Simulation summary

V_S–F pair near the amorphous HfO2/1L MoS2 heterointerface, located in the single layer of MoS2, 1.5 Å off interface #1 by TASK (remark: one site in one model; shallow levels aren't counted) => equilibrium charge state at EF = E_VBM of monolayer MoS2 1 e, stable defect charge at EC − EF = 0 in 1L MoS2 0.00 e